Computed values

Within PBE0-D3(BJ)//ωB97X-D3(BJ), the gas-phase dissociative ionization e⁻ + B(SMe)3 → B(SMe)2 + SMe⁺ (rearranged) + 2 e⁻ (remark: not checked against measurements) is found to have a 0 K thermochemical limit for the reaction of 12.13 eV.
the capture of a free electron by vapor-phase TaF5(OH2) with dissociation to TaF5⁻ + H2O was studied in CCSD(T)//ωB97X-D3(BJ) (remark: not checked against measurements), where its 0 K thermochemical limit for the reaction equals -0.25 eV.
the gas-phase dissociative ionization e⁻ + As(NHMe)3 → As(NHMe)2⁺ + NHMe + 2 e⁻ was studied in PBE0-D3(BJ)//ωB97X-D3(BJ) (remark: not checked against measurements), where its 0 K thermochemical limit for the reaction equals 8.54 eV.
Within r2SCAN-D4//ωB97X-D3(BJ), the gas-phase ion-pair formation e⁻ + Zr(SiMe3)(OMe)3 → Zr(OMe)3⁺ + SiMe3⁻ + e⁻ (remark: not checked against measurements) is found to have a 0 K thermochemical limit for the reaction of 7.50 eV.